Computed values

F-containing O vacancy near the interface of Al₂O₃ on an In-terminated InP(001) surface, 0.1 Å into the amorphous Al2O3 from interface 1, the upper cation-terminated (001) face of InP against Al2O3 / hybrid DFT (HSE06) (remark: one site in one model; shallow levels aren't counted; includes a wider rearrangement of the stack) / stable charge state q for E_F anywhere in the InP band gap: 1 e
the aqueous conversion of [Co(C2H4NO2)3]⁻ (octahedral, quartet, ligand bound by 3 amine N and 3 carboxyl O) to [Co(C2H4NO2)3]⁻ (square pyramidal, doublet, ligand bound by 3 amine N and 2 carboxyl O), ligand, in any protonation state: glycinate / LC-ωPBE-D3(BJ)/SMD//B3LYP-D4 with no outer waters (remark: not checked against measurements) / standard Gibbs energy change (ΔG°, 25 °C): 49.2 kJ mol⁻¹